Within HSE, the (001) surface of InCrO4 (space group Cmcm) (ending in half a plane of In over O, from the bulk band edges) is found to have a conduction band minimum below the vacuum level of 4.8 eV.

The (210) surface of Sr2NF (space group Fd-3m) (ending in Sr over Sr2N2F2, from the bulk band edges) was studied in r²SCAN, where its conduction band minimum below the vacuum level equals 0.7 eV.

Within r2SCAN+U, a (10-11)-oriented surface of MgNi4O8 (space group R-3m) (terminated by O over O and MgNi2, from the bulk band edges) is found to have a conduction band minimum below the vacuum level of 6.0 eV.

A (110)-oriented surface of CaTiF5 (space group C2/c) (terminated by F over F and Ca, from the bulk band edges) was studied in HSE, where its conduction band minimum below the vacuum level equals 2.4 eV.

Within r²SCAN, a (100)-oriented surface of RuMo2S4 (space group P-1) (terminated by S over MoS, from the bulk band edges) is found to have a conduction band minimum below the vacuum level of 4.6 eV.

Within HSE, the (100) surface of elpasolite Rb2NaYF6 (space group Fm-3m) (ending in half a plane of Rb2F2 over NaYF4, from the bulk band edges) is found to have a conduction band minimum below the vacuum level of -0.3 eV.

A (110)-oriented surface of SrVN2 (space group P21/c) (terminated by half a plane of V2N4 over SrV, from the bulk band edges) was studied in HSE, where its conduction band minimum below the vacuum level equals 2.1 eV.

A (010)-oriented surface of Ag2PdSnF8 (space group P-1) (terminated by Ag over F, from the bulk band edges) was studied in r²SCAN, where its conduction band minimum below the vacuum level equals 5.3 eV.

Within r2SCAN+rVV10, a (102)-oriented surface of Ba2GdCl7 (space group P21/c) (terminated by 2 Cl over Cl, from the bulk band edges) is found to have a conduction band minimum below the vacuum level of 3.8 eV.

Within r²SCAN, a (01-12)-oriented surface of chromium(III) carbodiimide (space group R-3c) (terminated by N over C, from the bulk band edges) is found to have a conduction band minimum below the vacuum level of 4.4 eV.

A (111)-oriented surface of lacunar spinel GaMo4Se8 (terminated by Mo over 3 Se, from the bulk band edges) was studied in r²SCAN, where its conduction band minimum below the vacuum level equals 3.4 eV.

Within r²SCAN, a (001)-oriented surface of ordered Sn0.25Ge0.5Si0.25 (space group I-42d) (terminated by 2 Ge over SnSi, from the bulk band edges) is found to have a conduction band minimum below the vacuum level of 4.0 eV.

Within r²SCAN, a (001)-oriented surface of ordered ZnSe0.2S0.8 (space group I-4m2) (terminated by half a plane of Zn over S, Zn, S, Zn, S, Zn and S, from the bulk band edges) is found to have a conduction band minimum below the vacuum level of 3.3 eV.

A (11-20)-oriented surface of AuSiP (space group R3m) (terminated by AuSiP over AuSiP, from the bulk band edges) was studied in HSE, where its conduction band minimum below the vacuum level equals 4.7 eV.

A (110)-oriented surface of Sr2FeSbO6 (space group I4/m) (terminated by O over FeSbO2, from the bulk band edges) was studied in r2SCAN+U, where its conduction band minimum below the vacuum level equals 3.7 eV.

A (11-1)-oriented surface of β-copper(II) diphosphate (space group C2/m) (terminated by O over O, from the bulk band edges) was studied in HSE, where its conduction band minimum below the vacuum level equals 5.3 eV.

Within r²SCAN, the (001) surface of SrAg2TiS4 (space group I222) (ending in Ag over 2 S, from the bulk band edges) is found to have a conduction band minimum below the vacuum level of 4.4 eV.

A (110)-oriented surface of B3 beryllium monosulfide (terminated by BeS over BeS, from the bulk band edges) was studied in r²SCAN, where its conduction band minimum below the vacuum level equals 3.1 eV.

The (111) surface of La2MgPtO6 (space group P21/c) (ending in O over 3 O, from the bulk band edges) was studied in HSE, where its conduction band minimum below the vacuum level equals 2.4 eV.

Within HSE, a (20-1)-oriented surface of Cu2Ga2TeS3 (space group C2) (terminated by S over Ga, from the bulk band edges) is found to have a conduction band minimum below the vacuum level of 4.0 eV.

A (20-1)-oriented surface of Bi2RuO6 (space group C2/m) (terminated by O over O, O and RuO, from the bulk band edges) was studied in r²SCAN, where its conduction band minimum below the vacuum level equals 5.6 eV.

A (001)-oriented surface of perovskite sodium uranate(V) (terminated by 2 O over O, from the bulk band edges) was studied in HSE, where its conduction band minimum below the vacuum level equals 1.9 eV.

A (001)-oriented surface of Cu2MgSiSe2S2 (space group Fmm2) (terminated by half a plane of Cu over 2 Se, from the bulk band edges) was studied in r²SCAN, where its conduction band minimum below the vacuum level equals 3.3 eV.

The (100) surface of Ca2SnS4 (space group Pnma) (ending in Ca over 2 S, from the bulk band edges) was studied in r2SCAN+rVV10, where its conduction band minimum below the vacuum level equals 4.1 eV.